Calculated properties

DFT-r2SCAN predicts that a niobium substitutional on vanadium (Nb$_\text{V}$) (site 3 of 3) in Ba$_2$V$_3$O$_9$ (P2$_1$, No. 4) (substitution level 1/6) has a net spin magnetisation per cell of 2 Bohr magnetons and a maximum spin magnetic moment on a single atom of 1.536 Bohr magnetons.
DFT-r2SCAN gives the (010) face of In$_4$HgSe$_3$ (Pmn2$_1$, No. 31) (t$_{film}$ = 8.0 Å) a mean NN distance of 2.709 Å, a film thickness t from the outermost nuclear positions of 6.171 Å and a shortest interatomic distance of 2.575 Å.
DFT-HSE06 gives the (10-10) face of VIrGa (P-62m, No. 189) (t$_{film}$ = 6.2 Å) a computed VBM–CBM gap of 0.00 eV.
DFT-HSE06 predicts that the (001) face of MgPd$_2$As (Pnma, No. 62) (t$_{film}$ = 8.4 Å) has a workfunction of 4.61 eV.
DFT-PBEsol gives the (10-10) surface of MgLaAu4Zn2 (R-3m) (3.9 Å film) a N(E) within ~0.2 eV of E$_F$ of 0.518 states/eV per atom.
DFT-r2SCAN predicts that Pd$_4$P (I4$_1$/a, No. 88) has a formation energy from the elements of -0.42 eV/atom.
DFT-PBEsol gives Ta$_4$Rh$_5$In (P4/mmm, No. 123) a N(E) within ~0.2 eV of E$_F$ of 0.709 states/eV per atom.
DFT-HSE06 gives the (110) face of VNiGa (I4mm, No. 107) (t$_{film}$ = 3.8 Å) a N(E) within ~0.2 eV of E$_F$ of 0.567 states/eV per atom.